DFT results

Calculations on near-interface N_O in an a-Al2O3/a-InGa3Zn2O8 stack (d = 1.1 Å from interface 1 into a-InGa3Zn2O8, first shell 2 Ga / 1 In) with DFT-HSE06 (remark: one site in one model; a metastable level; this method missed its lab check; includes rebonding) yield a vertical level above valence band of amorphous InGa3Zn2O8 (charge 0 to -1) of 3.13 eV, a relaxation energy after the vertical transition (charge 0 to -1) of 1.53 eV and a mass-weighted displacement ΔQ between the charge states (0/-1) of 12.3 amu^½ Å.